hexagonal hafnium silicate (P6̄m2), +1% biaxial strain in the (10-10) plane | DFT (r2SCAN) | E_strain: 1.688 meV/atom | mean in-plane stress σ∥ (positive = tensile): 1.192 GPa
T′-lanthanum cuprate, +0.75% shear strain between [100] and [001] | optB88-vdW | E_strain: 0.095 meV/atom | tangential stress: 0.304 GPa
monoclinic Pt₃Pd₄NiSi₈ (Pm), +3% uniaxial strain along [100] | MACE-MPA-0 (machine-learned potential) | E_strain: 6.760 meV/atom | uniaxial stress (+ tensile, − compressive): 4.802 GPa
hexagonal InAlO₃ (P6₃/mmc), +0.5% uniaxial strain along [0001] | DFT-PBEsol | E_strain: 0.162 meV/atom | uniaxial stress (+ tensile, − compressive): 1.162 GPa
triclinic LiGaMo₂O₈ (P1̄), -3.6% biaxial strain in the (010) plane | DFT-PBEsol | E_strain: 9.328 meV/atom | mean in-plane stress σ∥ (positive = tensile): -3.273 GPa
monoclinic ordered PtGe₀.₂₅Si₀.₇₅ (Pm), +1.2% uniaxial strain along [100] | PET-OMat-S (machine-learned potential) | E_strain: 0.629 meV/atom | uniaxial stress (+ tensile, − compressive): 1.050 GPa
cuprite cuprous oxide, +2.25% shear strain between [001] and [110] | rigid-ion Morse (force field) | E_strain: 0.405 meV/atom | tangential stress: 0.446 GPa
trigonal Co₂OTe (P3m1), +2.4% uniaxial strain along [11-20] | PET-OMat-S (machine-learned potential) (remark: doubtful: it relaxed to a cell whose proportions differ from the given one's by over 8%) | E_strain: 1.257 meV/atom | uniaxial stress (+ tensile, − compressive): 0.846 GPa
hexagonal WSeTe (P6̄m2), +1.5% biaxial strain in the (0001) plane, other dimensions held | PBE+D3(BJ) | E_strain: 5.945 meV/atom | mean in-plane stress σ∥ (positive = tensile): 2.824 GPa
monoclinic ordered W₀.₂₅Mo₀.₇₅S₁.₂₅Se₀.₇₅ (Cm), +0.75% biaxial strain in the (100) plane | GFN1-xTB (tight binding) (remark: doubtful: it relaxed to a cell whose proportions differ from the given one's by over 8%) | E_strain: 1.163 meV/atom | mean in-plane stress σ∥ (positive = tensile): 1.344 GPa
Co3Cu4Pt (P3m1), +0.8% biaxial strain in the (0001) plane | MACE-MPA-0 (machine-learned potential) | E_strain: 1.702 meV/atom | mean in-plane stress σ∥ (positive = tensile): 2.714 GPa
Pb2HfTiO6 (R3m), +1.5% biaxial strain in the (11-20) plane, other dimensions held | PET-OMat-S (machine-learned potential) | E_strain: 4.695 meV/atom | mean in-plane stress σ∥ (positive = tensile): 3.465 GPa
matlockite-type BaFBr (P4/nmm), -1.2% uniaxial strain along [110] | DFT-PBE | E_strain: 0.577 meV/atom | uniaxial stress (+ tensile, − compressive): -0.611 GPa
RbKSn2O3 (R-3m), -0.5% biaxial strain in the (0001) plane | DFT-PBE | E_strain: 0.344 meV/atom | mean in-plane stress σ∥ (positive = tensile): -0.466 GPa
monoclinic ordered InP₀.₂₅Sb₀.₇₅ (Cm), +2.4% biaxial strain in the (010) plane | DFT-PBEsol | E_strain: 10.29 meV/atom | mean in-plane stress σ∥ (positive = tensile): 2.081 GPa
ScSbSeTe2, sheet, -0.5% uniaxial strain along a shortest lattice vector | DFT-PBE | E_strain: 0.160 meV/atom | σ2D (uniaxial, tensile positive): -0.308 N/m
monoclinic Ta₂VMn (P2/m), -1% biaxial strain in the (001) plane | MACE-MPA-0 (machine-learned potential) | E_strain: 3.108 meV/atom | mean in-plane stress σ∥ (positive = tensile): -3.268 GPa
rhombohedral RbLuSe₂ (R3̄m), +3% uniaxial strain along [0001], other dimensions held | DFT-PBE | E_strain: 5.413 meV/atom | uniaxial stress (+ tensile, − compressive): 1.921 GPa
monoclinic W₅Mo₂ (C2/m), -2.4% biaxial strain in the (010) plane, other dimensions held | EAM (force field) | E_strain: 41.77 meV/atom | mean in-plane stress σ∥ (positive = tensile): -18.59 GPa
monoclinic ordered PdGe₀.₂₅Si₀.₇₅ (Pm), +2% uniaxial strain along [100], other dimensions held | MACE-MPA-0 (machine-learned potential) | E_strain: 3.966 meV/atom | uniaxial stress (+ tensile, − compressive): 4.074 GPa
GaAlB2N4 (Cm), +1.5% uniaxial strain along [001] | MACE-MPA-0 (machine-learned potential) | E_strain: 2.221 meV/atom | uniaxial stress (+ tensile, − compressive): 5.676 GPa
orthorhombic Ba₂SnTiO₆ (Amm2), +3% uniaxial strain along [010], other dimensions held | rigid-ion Morse (force field) (remark: doubtful) | E_strain: 10.25 meV/atom | uniaxial stress (+ tensile, − compressive): 7.856 GPa
hexagonal ordered W₀.₅Mo₀.₅S₂ (P6̄m2), +3% uniaxial strain along [11-20], other dimensions held | rev-vdW-DF2 | E_strain: 10.41 meV/atom | uniaxial stress (+ tensile, − compressive): 6.216 GPa
ordered GaSe₀.₅S₀.₅, nanosheet, -1% biaxial strain in its plane | DFT (LDA) | E_strain: 2.210 meV/atom | average in-plane stress (tensile positive): -1.128 N/m
rhombohedral ordered AlP₀.₅As₀.₅ (R3m), +3% uniaxial strain along [0001] | GFN1-xTB (tight binding) | E_strain: 6.529 meV/atom | uniaxial stress (+ tensile, − compressive): 3.241 GPa
rhombohedral MgCd₃Zn₃Se₇ (R3m), +4.5% biaxial strain in the (0001) plane, other dimensions held | PET-OMat-S (machine-learned potential) | E_strain: 33.59 meV/atom | mean in-plane stress σ∥ (positive = tensile): 4.036 GPa
Ba2ZrTiO6 (Fm-3m), +1.6% biaxial strain in the (110) plane, other dimensions held | SevenNet-l3i5+D3(BJ) (machine-learned potential) | E_strain: 8.265 meV/atom | mean in-plane stress σ∥ (positive = tensile): 5.720 GPa
monoclinic FeCo₂NiB₂ (Cm), +1.2% shear strain between [010] and [100] | PET-OMat-S (machine-learned potential) | E_strain: 0.426 meV/atom | tangential stress: 1.300 GPa
cubic barium stannate (Pm3̄m), -1.5% uniaxial strain along [110] | rigid-ion Morse (force field) | E_strain: 2.377 meV/atom | uniaxial stress (+ tensile, − compressive): -3.642 GPa
TaWCo3Cu (R3m), -0.5% biaxial strain in the (0001) plane | EAM (force field) | E_strain: 0.682 meV/atom | mean in-plane stress σ∥ (positive = tensile): -1.661 GPa
InGa3O6 (Cm), +3.6% biaxial strain in the (100) plane, other dimensions held | DFT-PBE (remark: doubtful) | E_strain: 26.28 meV/atom
trigonal ordered Ge₀.₆₂₅Si₀.₃₇₅ (P3m1), -0.5% uniaxial strain along [11-20] | GFN1-xTB (tight binding) | E_strain: 0.196 meV/atom | uniaxial stress (+ tensile, − compressive): -0.531 GPa